Simulation summary

## BaMnPtO6 (P312, trigonal), (11-20) slab, 10.2 Å film
DFT-HSE06 results
valence band maximum below the vacuum level: 6.72 eV

## YCo2Ga2 (I4/mmm, tetragonal), (100) slab, 6.0 Å film
HSEsol results
calculated VBM–CBM gap: 0.00 eV

## Mg5HfAg4 (P4/mmm, tetragonal), (110) slab, 4.5 Å film
DFT-PBEsol results
remark: doubtful
density of states N(E) averaged over approximately EF ± 0.2 eV: 0.672 states/eV per atom

## HfAlC2 (P4/mmm, tetragonal), Zn atom occupying an Al lattice site (ZnAl), 1 in 8
PBEsol+SOC results
ΔE_sub: 2.13 eV

## AgSbS2 (P2/c)
MACE-MPA-0 (machine-learned potential) results
E_form: -0.16 eV per atom
measured: AgSbS2 (phase not stated): formation enthalpy -103 kJ/mol, or -0.267 eV/atom (298 K, EMF)

## SrY3In2 (Pmc21, orthorhombic), (110) slab, 4.7 Å film
BLYP results
vacuum work function: 2.26 eV

## HfNb2Mo8 (C2/m)
DFT-HSE06 results
density of states N(E) averaged over approximately EF ± 0.4 eV: 0.471 states/eV per atom

## Pt6CuSb (P4/mmm, tetragonal), Zn atom occupying a Pt lattice site (ZnPt) (next to 4 Cu and 8 Pt), 1 in 24
DFT-HSE06 results
remark: doubtful: it includes the strain energy of another functional's geometry
ΔE_sub: -1.18 eV

## RbSn2Br5 (Fmmm, orthorhombic), Na atom occupying a Rb lattice site (NaRb), 1 in 4
DFT (LDA) results
remark: doubtful: it includes the strain energy of another functional's geometry
ΔE_sub: 0.98 eV

## CsCl-type VRu, Mo atom occupying a Ru lattice site (Mo_Ru), 1 in 16
DFT (LDA) results
density of states N(E) averaged over approximately EF ± 0.4 eV: 1.415 states/eV per atom

## TiMo3S5Se3 (Cm, monoclinic), Sb atom occupying a Mo lattice site (SbMo) (site 3 of 3), 1 in 6
PET-OMat-S (machine-learned potential) results
remark: doubtful: it includes the strain energy of another functional's geometry
ΔE_sub: 3.69 eV

## Sc2GeSb2Te7 (P-3m1, trigonal), Br atom occupying a Te lattice site (BrTe) (next to 3 Sc), 1 in 21
r²SCAN+rVV10 results
ΔE_sub: -0.50 eV

## Na2AgSbBr6 (R3, rhombohedral)
DD-RSH-CAM results
calculated max. energy gap near EF: 3.688 eV
calculated electronic gap between occupied and empty levels: 3.688 eV

## MgInAlSe4 (I-4, tetragonal), Si atom occupying an Al lattice site (SiAl), 1 in 8
DFT-r2SCAN results
ΔE_sub: 2.90 eV

## Fe2IrRh6 (C2/m), (001) surface, 19.3 Å film
EV93 results
density of states N(E) averaged over approximately EF ± 0.2 eV: 1.352 states/eV per atom
spin polarisation in the vicinity of the Fermi level: 14.92 %
largest on-site spin moment: 3.121 Bohr magnetons

## La2Cu3PtGe4 (P-4m2, tetragonal), neutral antisite Ge on the Cu sublattice (GeCu) (4-fold site), 30-atom cell, from the pure elements
DFT-PBEsol results
E_form: 0.14 eV

## Ag3Sb (Pmmn, orthorhombic)
DFT-r2SCAN results
D_calc: 9.506 g/cm^3
mean nearest-neighbour (NN) spacing: 2.954 Å
average distance d_avg from Sb to the 12 nearest atoms: 3.029 Å
measured: Ag3Sb (dyscrasite): density 9.74 g/cm³ (natural mineral)

## Y8CP3Se3 (R-3m, rhombohedral), neutral interstitial He (He_i), 30-atom cell
DFT-r2SCAN results
largest host-atom relaxation distance: 0.134 Å

## K3OBr (P4/mbm), (100) surface, 14.5 Å film
r²SCAN+D3(BJ)-ATM results
valence band maximum below the vacuum level: 1.50 eV

## monoclinic V6C5 (C2/m, monoclinic)
DFT-PBEsol results
remark: without LO-TO splitting
maximum zone-center phonon frequency (no LO-TO splitting): 820 1/cm

## LaPtAl (Pnma)
DFT-r2SCAN results
unit-cell edge length a: 7.300 Å
b lattice parameter: 4.570 Å
length of lattice vector c: 7.831 Å

## KRhSe2 (R-3m), (11-20) surface, 7.7 Å film
TASK results
CBM depth below vacuum: 2.72 eV

## B5P2AsSb2 (Imm2, orthorhombic), (010) slab, 3.4 Å film
r²SCAN+SOC results
valence band maximum below the vacuum level: 5.28 eV

## Ti3Nb3Ge4 (Amm2, orthorhombic), neutral Ge-site vacancy (VGe) (site 1 of 3), 40-atom cell
DFT-r2SCAN results
density of states N(E) averaged over approximately EF ± 0.4 eV: 0.492 states/eV per atom

## Pt3In2Sb (Cmcm)
PET-MAD-S 1.6 (machine-learned potential) results
E_form: -0.60 eV per atom

## Mg4Rh5Zn (P4/mmm, tetragonal)
DFT-HSE06 results
remark: doubtful: it includes the strain energy of another functional's geometry
E_form: -0.60 eV per atom

## Ru3CoNi2 (Cm, monoclinic), (010) slab, 3.9 Å film
DFT-PBEsol results
mean nearest-neighbour (NN) spacing: 2.403 Å
slab thickness d between the centres of the outermost atoms: 2.427 Å
separation of the closest pair of atoms: 2.272 Å

## In2TeSe (R-3m, rhombohedral), (11-20) slab, 6.4 Å film
DFT (LDA) results
density of states N(E) averaged over approximately EF ± 0.2 eV: 0.471 states/eV per atom

## Sc2TiRh5B2 (P4/mbm, tetragonal), P atom occupying a B lattice site (PB), 1 in 8
MACE-MPA-0 (machine-learned potential) results
ΔE_sub: -0.26 eV

## Sr2SbBr (R-3m)
DFT-r2SCAN results
hole eff. mass (directional harmonic avg.): 0.545 m₀

## Nb2WMoC4 (P3m1, trigonal), (11-20) slab, 4.4 Å film
DFT-r2SCAN results
vacuum work function: 4.08 eV

## V7Al (Cmmm, orthorhombic)
r²SCAN+rVV10 results
density of states N(E) averaged over approximately EF ± 0.4 eV: 1.164 states/eV per atom